First-principles data

The recoil ejection of Zr from the surface of initially bare monoclinic ZrO2(-111), then modified (O replaced by 2 Cl: 3.0 per nm²) (kick along the outward normal to the Zr atom, which has 4 Zr-O and 2 Zr-Cl bonds to the surface and lies 2.35 Å below the highest atom, 1.33 nm² cell at 0 K) was studied in r²SCAN molecular dynamics (remark: not checked against measurements; may be off, as the trajectory didn't conserve energy well; the free atom's calculated spin isn't the real one's), where its estimated final outward KE of escaped ZrCl2O following a recoil of 20.5 eV equals 0.42 eV.